| Compound | Space group | Case | Method | Electronic density of states near the Fermi level (within about 0.4 eV) [states/eV per atom] |
|---|---|---|---|---|
| TiIrO4 | P-421m | In substituting for Ti, 1 in 4 | GGA-PBEsol | 0.384 |